First-principles data

1. α-cristobalite SiO2(101) with 4.9 single silanols per nm², reaction O-BCl2* + N2H4 → O-BCl(NHNH2)* + HCl (co-reactant's ligand exchange; following O-H* + BCl3 → O-BCl2* + HCl; the grafted B is bonded to one O of the surface), 1.63 nm² cell: r2SCAN+rVV10 (remark: the saddle covers only part of the step) computed gap of the thin slab with its surface states (at the transition state) 5.33 eV
2. H/Ge(111) at a coverage of one H on every top-layer Ge atom, etch step Cl2(g) → Cl (on a further Ge) + Cl (on the site's neighbour Ge), with the surface's Ge-Ge and Ge-Ge parted, and Ge-H formed (the first reaction of Cl2 near the Ge-Ge back bond of (*Ge)3GeH), 1.25 nm² cell: HSE06-D3(BJ)//r2SCAN+rVV10 (remark: its electronic state is in doubt; its k-points omit Γ, so the gap may be too wide) computed gap of the thin slab with its surface states (at the transition state) 0.01 eV